{"formula": "C13H11Cl2N2Sb", "sg": "P2_1/m, #11", "xc": "r2SCAN+SOC", "E_g (r2SCAN+SOC) [eV]": 2.19}